Simulation summary

## RbAlHf<sub>2</sub>S<sub>5</sub>O (#8), neutral vacant S site (next to 1 Al), 30-atom host supercell
PBE0@PBE results
computed widest band gap in the vicinity of the Fermi level: 2.303 eV
computed HOMO-LUMO energy gap ΔE<sub>HL</sub>: 2.303 eV

## MgHgZnTe3 (P3m1)
HSE06@PBE results
computed widest band gap in the vicinity of the Fermi level: 1.178 eV
computed HOMO-LUMO energy gap ΔE<sub>HL</sub>: 1.178 eV